1. CaIn2Bi2 (P63/mmc), species: H2 H2O: r²SCAN+rVV10 energy liberated on incorporation of H2 0.28 eV per molecule, H2 uptake by weight in the first reaction step 0.15 %, energy liberated on incorporation of H2O 2.41 eV per molecule, H2O uptake by weight in the first reaction step 0.9 %
2. monoclinic Zn2Si2BN5 (P2_1), species: H2 H2O: DFT-r2SCAN energy liberated on incorporation of H2 0.09 eV per molecule, H2 uptake by weight in the first reaction step 1.51 %, energy liberated on incorporation of H2O 1.37 eV per molecule, H2O uptake by weight in the first reaction step 26.9 %